Simulation summary

Q: What does r²SCAN give for Sr<sub>3</sub>Pd<sub>2</sub>Au<sub>3</sub> in Cmcm?
A: The ρλ product along the least favorable axis is 37.5 ×10⁻¹⁶ Ω m².

Q: What does r2SCAN+U+rVV10 shifted to the HSE06 gap give for RbPbMnBr<sub>5</sub> in C2/c?
A: The zero-frequency electronic refractive index is 1.88, the high-frequency dielectric constant is 3.54, the real refractive index (589 nm) is 1.95, the static electronic birefringence is 0.042, the birefringence at 589 nm is 0.048 and the Abbe no. is 19.